Simulation summary

Formula, System, Theory, Remark, E_vac − E_CBM [eV]
Mo2S3Se, freestanding sheet, DFT-r2SCAN, doubtful, 4.49
Bi2Se3 (bismuth selenide), "freestanding sheet, +1% biaxial strain in its plane", DFT-PBE, -, 5.25
GeBiSbTe4, freestanding sheet, WC, -, 4.33
ZrSnS4, freestanding sheet, DFT (LDA), -, 6.49